Computed values

We ran PBE0 on a neutral As-on-B antisite in Al2BAs3 (I-4m2) (30-atom cell) (remark: doubtful) and found that its theoretical maximum gap around the Fermi energy is 1.019 eV.
We ran r2SCAN on a H substitutional on O (next to 2 Sc and 1 Ta) in wolframite-type ScTaO4 (P2/c) (1 in 16) (remark: doubtful: two programs disagree under PBEsol) and found that its maximum local spin moment is 0.356 μ_B.
When a (110)-cut slab of SrSiAs2 (about 10 Å thick (on the ordered crystal's own axes)) is calculated with r2SCAN, the electron affinity is 3.06 eV.
We ran r2SCAN+D3(BJ)-ATM on a Sn substitutional on In (5-fold site) in Ba2Mg4In3Ga (C222) (1 in 9) and found that its substitution energy is -0.76 eV.
We ran r2SCAN on a Ga substitutional on Zn in TaIrRhZn (I-4m2) (12.5% Ga) and found that its density of states within about 0.4 eV of the Fermi energy is 0.285 states/eV per atom.
We ran r2SCAN on Ru substituting for Fe in ScFeCo2Sb2 (Pmn21) (1 in 4) and found that its substitution energy is 0.00 eV.
When Ga substituting for Cd (site 4 of 4) in Cd4HgSeTe4 (Cm) (1 in 12) is calculated with MACE-MPA-0 (machine-learned potential), the substitution energy is 0.61 eV.
We ran GAM on a neutral In monovacancy in ScZnIn2 (P4/mmm) (32-atom cell) and found that its density of states within about 0.4 eV of the Fermi energy is 0.464 states/eV per atom.
When Cs2AsPS6 (Imm2) is calculated with PET-MAD-S 1.6 (machine-learned potential), the K0 is 10 GPa.
We ran HSE12s on a Ta substitutional on Y in Y2RuNi (P4/mmm) (1 in 16) and found that its density of states within about 0.4 eV of the Fermi energy is 0.399 states/eV per atom.
When Pd substituting for Pt (next to 4 Cu and 8 Pt) in WPt6Cu (P4/mmm) (1 in 24) is calculated with vdW-DF3-opt2 (remark: doubtful: it includes the strain energy of another functional's geometry), the substitution energy is 0.00 eV.
We ran HSE06 on a neutral B interstitial in YPd3AuB (P-31m) (36-atom cell) and found that its density of states within about 0.4 eV of the Fermi energy is 0.300 states/eV per atom.